DFT results

| formula | space group | method | remark | result |
|---|---|---|---|---|
| P6₃/mmc Ti₂InN(0001) on an Imma Zn₂SnO₄(101) [spinel (111)] substrate | - | r²SCAN+rVV10 | - | minimum interfacial distance 2.02 angstrom; dipole potential step across the interface 0.904 eV |
| R-3m RbLaS2(10-14) on Fm-3m MgO(100) | - | r²SCAN+rVV10 with HSE06 band edges | - | band offset VBM(film) − VBM(substrate) 1.09 eV; band offset CBM(film) − CBM(substrate) -2.17 eV |
| P6322 BaAl2O4(0001) on P63/mmc BaAgP(0001) | - | r²SCAN+rVV10 with HSE06 band edges | - | band offset VBM(film) − VBM(substrate) -3.79 eV; band offset CBM(film) − CBM(substrate) 1.11 eV |
| P6₃/mmc La(0001) on a R3c LiTaO₃(11-20) substrate | - | r²SCAN+rVV10 | - | minimum interfacial distance 2.33 angstrom; dipole potential step across the interface -0.917 eV |
| Fe3Co3Si2 | R3m | r2SCAN | - | computed band gap 0.00 eV |
| Mo on InP(110) | - | r²SCAN with HSE06 band edges | this method failed a lab check: a barrier's change between two contacts on one III–V crystal; this method failed a lab check: a barrier's change between two nitrides or other such compounds on Si or Ge | Φ_Bn 0.369 eV; Φ_Bp 0.967 eV |
| film of Gd on InAlAs₂(001) | - | r2SCAN | - | interfacial energy -3.51 J/m² |
| P4/mmm TiAlN₂(001) [rock salt (100)] on a P2₁/c As₂Se₃(010) substrate, fit 2 | - | r²SCAN+rVV10 | this method failed a lab check: work of separation | ideal work of separation (W_sep) 1.30 J/m² |